Simulation summary

Hf3Pd12Ga in P4/mmm was studied in r2SCAN, where its Vzz at the Ga nucleus equals 0.35 ×10²¹ V/m², its Ga quadrupolar asymmetry parameter ηQ equals 0.00, its magnitude of the Ga quadrupole coupling constant equals 1.45 MHz and its highest nuclear quadrupole resonance frequency of gallium equals 0.727 MHz. Within r2SCAN, Ba2Sr in #71 is found to have a reflectivity for light of wavelength 450 nm of 46 %, a reflectivity for light of wavelength 550 nm of 55 %, a reflectivity for light of wavelength 633 nm of 58 % and a reflectivity for light of wavelength 650 nm of 57 %. La2Ni4Ge3Sb in #115 was studied in r2SCAN, where its real permittivity ε′ at 633 nm equals 0.19 and its absorptive part ε2 of the complex permittivity for 633 nm light equals 15. Within r2SCAN, Y2MgPd5Zn2 in #127 is found to have a plasma frequency of 4.11 eV, a vF,rms of 5.12 ×10⁵ m/s, a bulk resistivity × electron mean free path of 15.8 ×10⁻¹⁶ Ω m², a min. plasma freq. of 3.29 eV, an ωp,max of 5.39 eV and a resistivity × MFP along the best axis of 9.53 ×10⁻¹⁶ Ω m². Cs4PbGe3Cl12 in #229 was studied in r²SCAN+rVV10, where its NN Ge–Cl separation equals 2.56 Å, its NN Pb–Cl separation equals 2.78 Å and its NN Cs–Cl separation equals 3.77 Å. CuZn2Ta2O8 in #15 was studied in HSE06, where its calculated band gap equals 3.4 eV. C14H11Cl3N4O2 in #2 was studied in HSE06, where its calculated minimum direct energy gap equals 4.31 eV and its calculated band gap including spin-orbit coupling equals 4.25 eV. Ba7Al4Sn9 in #42 was studied in r2SCAN, where its plasma frequency equals 1.48 eV, its vF,rms equals 2.68 ×10⁵ m/s, its bulk resistivity × electron mean free path equals 67.8 ×10⁻¹⁶ Ω m², its min. plasma freq. equals 0.98 eV, its ωp,max equals 2.02 eV and its resistivity × MFP along the best axis equals 42.5 ×10⁻¹⁶ Ω m². Within r2SCAN, Y5ScAu6 in #71 (remark: metallic, and in good metals electrons carry most of the heat) is found to have a ratio of bulk modulus to shear modulus of 3.20, a longitudinal wave velocity of 3.64 km/s, a transverse sound velocity of 1.71 km/s, an average speed of sound of 1.92 km/s, a Debye temperature of 203 K and a minimum lattice thermal conductivity of 0.49 W m-1 K-1. RbScGeCl6 in #149 was studied in HSE06, where its calculated minimum direct energy gap equals 4.36 eV and its calculated band gap including spin-orbit coupling equals 4.34 eV. SnSO4 in Pnma was studied in r²SCAN+rVV10, where its bulk modulus B equals 30 GPa. Within r2SCAN, Rb4PbPa3O12 in #229 is found to have a CIELAB lightness of 40, a CIELAB red-green coordinate a* of 0.00, a b* of -12 and a C* value in CIELAB color space of 12. Mg2MnN3 in Cmc21 was studied in r2SCAN, where its bulk modulus B equals 113 GPa. Within r2SCAN, Ca3MgAu4 in #123 is found to have a G-modulus of 23.0 GPa, a tensile modulus of 61.4 GPa, a Poisson coefficient of 0.33, a calculated density of 8.80 g/cm3, a K of 61.8 GPa and a universal elastic anisotropy index of 0.19. Within r²SCAN+rVV10, Sr2Ge2Sb in P4/mbm is found to have a DOS(EF) (with SOC) of 0.24 per eV per atom. Within r2SCAN, YCu6Si2 in #123 is found to have a NN Cu–Si separation of 2.34 Å, a NN Cu–Cu separation of 2.49 Å and a NN Y–Si separation of 3.07 Å. Within r2SCAN, ScPt2Au in #119 is found to have a PDOS(EF) of scandium 3d orbitals per eV per atom of Sc of 0.34, a PDOS(EF) of platinum 5d orbitals per eV per atom of Pt of 0.14 and a PDOS(EF) of gold 5d orbitals per eV per atom of Au of 0.040. Within r²SCAN shifted to the HSE06 gap, MgZnGeO4 in #74 is found to have a static index of refraction (electronic only) of 1.83, a clamped-ion dielectric permittivity ε(∞) of 3.36, an index of refraction at 589 nm of 1.86, a birefringence in the long-wavelength limit of 0.016, an optical birefringence at 589 nm of 0.018 and an Abbe value of 44. Within HSE06, ordered CsTe0.5S1.5 in #14 is found to have a calculated band gap of 3.4 eV. Hf2Ir5Ga in #55 was studied in r2SCAN, where its calculated band gap including spin-orbit coupling equals 0.00 eV. Within r2SCAN, Y6Ni2Rh in #71 is found to have a reflectivity for light of wavelength 450 nm of 51 %, a reflectivity for light of wavelength 550 nm of 55 %, a reflectivity for light of wavelength 633 nm of 55 % and a reflectivity for light of wavelength 650 nm of 56 %. Gd(SO4)Cl in #14 was studied in r2SCAN, where its 3p-projected electron count per Cl site in the occupied bands equals 5.5, its occupied Cl 3p band center relative to the valence band maximum equals -1.52 eV, its 2p-projected electron count per O site in the occupied bands equals 4.8 and its occupied O 2p band center relative to the valence band maximum equals -3.69 eV. Zn2GeSe4 in I-42m was studied in r2SCAN, where its occupied Se 4p band center relative to the valence band maximum equals -2.28 eV. Within HSE06, SrLa2Fe2O7 in #107 is found to have a calculated band gap of 3.6 eV.